Compound	Theory	Remark	Molar reaction enthalpy ΔrH at T = 298 K [kJ/mol]
the gas-phase protolysis MoClF3 + HF → MoF4 + HCl	PBE0-D3(BJ)//ωB97X-D3(BJ)	the same calculation in ωB97M-V missed its lab check on transition metals' reaction enthalpies	20.5
gas-phase protolysis of the Ta–Cp bond in TaCp(CO)4 by HBr, giving TaBr(CO)4 + CpH	PBE0-D3(BJ)//ωB97X-D3(BJ)	the same calculation in ωB97M-V missed its lab check on transition metals' reaction enthalpies	84.7
ligand-exchange pathway from TaF5 + In(CH3)3 to Ta(CH3)F4 + In(CH3)2F in the gas phase	PBE0-D3(BJ)//ωB97X-D3(BJ)	not checked against measurements	43.6
protolysis reaction ZrCl4(g) + CH3CH(CH3)OH(g) → Zr(CH3CH(CH3)O)Cl3(g) + HCl(g)	r2SCAN-D4//ωB97X-D3(BJ)	the same calculation in ωB97M-V missed its lab check on transition metals' reaction enthalpies	-10.0